- monoclinic In3Ga2AlP6 [Cm, No. 8]: DFT (PBEsol) electron band mass 0.11 mₑ